First-principles data

With DFT-LDA, we obtain for V<sub>2</sub>W<sub>2</sub>B<sub>3</sub>C in #8 (remark: doubtful: it includes the strain energy of another functional's geometry) a ΔE<sub>f</sub> of -0.51 eV/atom.